Simulation summary

Compound & Space group & Theory & Result \\
\hline
Hf2Co17 & R-3m, No. 166 & DFT (r2SCAN) & cell volume per atom 11.9 Å^3/atom \\
ScRh6As4 & P-6m2, No. 187 & DFT (r2SCAN) & Re εr at 633 nm wavelength 11; imaginary permittivity ε″ at 633 nm 22 \\
La2MnNiSi4 & Amm2 & DFT (r2SCAN) & modulus of the nickel nuclear quadrupole coupling e²Qq/h 0.737 MHz; highest Ni NQR frequency 0.417 MHz \\
low-temperature argyrodite Ag9GaSe6 & - & r²SCAN shifted to the HSE06 gap & static refractive index n(0) 3.16; electronic part of the relative permittivity (εel) 10.0; n(589 nm) 3.29; direct absorption onset at α = 1 μm⁻¹ 0.70 eV; theoretical E_onset − Eg 0.04 eV; direct absorption onset at α = 10 μm⁻¹ 2.22 eV \\
Ra2YbNbO6 & Fm-3m, No. 225 & DFT (r2SCAN) & volume magnetization μ0M 0.076 T \\
AcPaNi2Si2 & P-3m1, No. 164 & DFT (r2SCAN) & Ni–Si nearest-neighbor distance 2.38 Å; Pa–Ni nearest-neighbor distance 2.92 Å; Ac–Si nearest-neighbor distance 3.28 Å \\
TaNb12Ir3 & Pmmm, No. 47 & DFT (r2SCAN) & principal component of the electric field gradient at the tantalum site 4.27 ×10²¹ V/m²; asymmetry parameter η of the Ta EFG tensor 0.63; modulus of the tantalum nuclear quadrupole coupling e²Qq/h 328 MHz; highest Ta NQR frequency 67.2 MHz \\
C16H13Cl3N2O3S & P-1, No. 2 & r²SCAN+rVV10 & theoretical smallest direct band-gap energy Eg,dir 2.09 eV \\
SrMgAg2Zn2 & P-3m1, No. 164 & DFT (r2SCAN) & bulk elastic modulus 54 GPa \\
Cs2MnNb6Cl18 & R-3, No. 148 & r²SCAN+U & Nb–Cl nearest-neighbor distance 2.45 Å; Mn–Cl nearest-neighbor distance 2.61 Å; Cs–Cl nearest-neighbor distance 3.57 Å \\
Sr3Ag2Au9 & Immm, No. 71 & DFT (r2SCAN) & R(450 nm) 45 %; R(550 nm) 55 %; R(633 nm) 67 %; R(650 nm) 68 % \\
ZnFeP2O7 & P-1, No. 2 & hybrid DFT (HSE06) & maximum absolute site-projected moment within Fe spheres 3.39 μ_B \\
HfPd7P2 & I4/mmm & DFT (r2SCAN) & Pd–P nearest-neighbor distance 2.44 Å; Hf–Pd nearest-neighbor distance 2.83 Å; NN Pd–Pd separation 2.83 Å \\
Hf2BiP & R3m, No. 160 & DFT (r2SCAN) & DOS(EF) (with SOC) 0.07 per eV per atom \\
Y3Zr3CuTe2 & P-62m & DFT (r2SCAN) & principal component of the electric field gradient at the yttrium site -7.75 ×10²¹ V/m²; asymmetry parameter η of the Y EFG tensor 0.50; principal component of the electric field gradient at the zirconium site 4.04 ×10²¹ V/m²; asymmetry parameter η of the Zr EFG tensor 0.89; modulus of the zirconium nuclear quadrupole coupling e²Qq/h 17.2 MHz; highest Zr NQR frequency 4.63 MHz \\
Y5Pd2In & I4/mcm & DFT (r2SCAN) & E_form -0.65 eV/atom \\